Calculated properties

When aluminum-site chromium (CrAl) in wurtzite AlN (charge -1, spin 2, about C3v symmetry, nucleus: Al with 4 N at 1.88 to 1.90 Å, 5.36 Å from the atom with the most spin, mean of 6 alike) is calculated with r2SCAN on HSE06 geometries (remark: the isotropic part lacks core polarization), the a_iso(²⁷Al) is 0.47 MHz and the b(²⁷Al) = (A∥ − A_iso)/2 is 0.14 MHz.